Calculated properties

the gas-phase reaction Ge(hmds)2 → Ge(hmds) + hmds, hmds: bis(trimethylsilyl)amido; PBE0-D3(BJ); R(Ge-N_LG) in the reactant, LG = leaving group 1.878 angstrom; total bond order to the leaving ligand (Wiberg-Mayer analysis) 0.97; relaxed force constant of the dissociating bond 245 N/m; Q_Bader(L), L = leaving ligand, reactant geometry -0.56 e; vertical bond dissociation energy, electronic energy only 369 kJ mol⁻¹
amorphous In-Ga-Zn oxide (In:Ga:Zn = 4:2:3), O atom (bonded to 2 In and 1 Ga; 3.84 Å from the defect) at interstitial H (charge -1; as a hydroxyl; nearest metals Zn at 2.7 Å, Ga at 2.7 Å, Zn at 2.7 Å, In at 2.8 Å and In at 3.0 Å); LAK on r2SCAN geometries (remark: such values missed their lab check; a learned potential made the glass; metals trap two of the electrons, and in HSE06 such forms are almost never as stable as charge +1; includes a lasting rearrangement of the glass); ¹⁷O C_Q 3.22 MHz